Ti6Co7Al16 in Fm-3m, (111) slab by r²SCAN → specific surface energy 2.0 J m⁻²
Y3GaO6 in Cmc21, (110) slab by r²SCAN → specific surface energy 1.1 J m⁻²
Hf5NiSn3 in P63/mcm, (10-10) slab, spin-paired calculation by PBEsol → specific surface energy 1.5 J m⁻²
Sr2NbO4 in I4/mmm, (211) surface by r²SCAN → specific surface energy 1.0 J m⁻²